Calculated properties

PW91 gives Cd7MgS4Se2Te2 (Pm) (remark: doubtful: it includes the strain energy of another functional's geometry) a mixing enthalpy with respect to Pm Cd4S2TeSe and Pm Mg4S2TeSe of -0.473 meV per atom.